When Sb_S (site 1 of 4) in 6R-TaS2 (substituted fraction x = 1/16) is calculated with PBEsol+D3(BJ) (remark: doubtful: the cells may differ in a second way, such as a distortion that only some of them made, so their differences needn't come from the stated change), the substitution energy E_sub is 1.9 eV.